Calculated properties

At the HSE06 hybrid DFT level, the neutral O vacancy ($\mathrm{V_{O}}$) (site 2 of 6) in NbZnLaBaO$_{6}$ (P1, #1) (40-atom simulation cell) shows a calculated widest gap near the Fermi level of 2.540 eV and a calculated gap between filled and empty levels of 2.540 eV.